DFT results

crystal, symmetry, case, functional, remark, result
Mg2Zn3CdSe6, P1, -, r²SCAN, -, mean atomic volume 24.9 Å³/atom
GaW₂C, R3m, -, r²SCAN, -, lowest zone-centre optic mode frequency (negative when imaginary) 87.32 cm-1
W4Si3Ge5, Imm2, at 5 GPa, HISS+SOC, -, mean atomic volume 13.8 Å³/atom
NiAs-type MgSe, -, -, r²SCAN, -, mean atomic volume 20.5 Å³/atom
AlGaSb₂, Pmm2, -, r²SCAN, -, lowest zone-centre optic mode frequency (negative when imaginary) 47.36 cm-1; average lattice thermal conductivity at 300 K 35.35 W/m·K; Tr(κ_L)/3 at 300 K with zero isotopic mass variance 36.03 W/m·K
Cu₂Ta, I4/mmm, -, LDA+SOC, doubtful: it includes the strain energy of another functional's geometry, formation energy 0.11 eV atom⁻¹
ScY2AlN4, P2/m, -, PBEsol, -, formation energy -1.63 eV atom⁻¹
CdSiF₆, R3̄, biaxially strained by -1% in the (101̄0) plane, r²SCAN, -, lowest zone-centre optic mode frequency (negative when imaginary) 125.9 cm-1
AgRbBr₂, R3̄m, -, r2SCAN0+SOC, -, calculated band-gap energy 4.50 eV
MgLiSeI, R3m, -, r2SCAN-L, -, mean atomic volume 28.4 Å³/atom
AlGaLa, C2/m, -, LDA, -, "near-Fermi-level density of states (DOS, window half-width ≈ 0.2 eV) 0.446 states/eV per atom"
SnGdO, C2/m, -, HSE06, -, formation energy -2.09 eV atom⁻¹
Zn₂Cd₂S₃Se, Pmm2, -, r²SCAN, -, directional harmonic mean hole mass ⟨1/m_h*⟩⁻¹ 0.373 m0
BaSiTeO₆, P6̄c2, -, r²SCAN, -, electron effective mass m* 0.56 m0
In2CdF4, I4/mmm, +1.2% biaxial strain in the (001) plane, r2SCAN+rVV10, -, mean atomic volume 16.4 Å³/atom
CaAl2C2, P-3m1, -, AK13, -, average ε_∞ 7.669; orientationally averaged refractive index in the long-wavelength limit 2.769; birefringence n_∥ − n_⊥ relative to the optic axis 0.114
Mo₂W₂Te₇Se, Pm, -, rev-vdW-DF2, -, formation energy -0.12 eV atom⁻¹
Al₂GaP₃, P3m1, under 4 GPa pressure, PET-OMat-S (machine-learned potential), -, mean atomic volume 19.9 Å³/atom
Rh₃K₃Te₅Se, Cm, -, HSE06, -, formation energy -0.83 eV atom⁻¹
HgMnSr₂O₂Se₂, Cm, -, PBEsol+DMFT, -, largest persistent d-electron local moment in the paramagnet 4.779 Bohr magnetons; largest instantaneous d-shell moment m_inst 4.803 Bohr magnetons
Ag₃K₂RbSb₂, R3̄m, -, r²SCAN, -, formation energy -0.44 eV atom⁻¹
ZnFe₂CrN, P4/mmm, -, r²SCAN, -, mean atomic volume 11.0 Å³/atom
Sn3GeSi, R3m, -, r²SCAN, -, formation energy 0.09 eV atom⁻¹
CdAg₂GeS₄, I4̄, -, r²SCAN, -, mean atomic volume 23.1 Å³/atom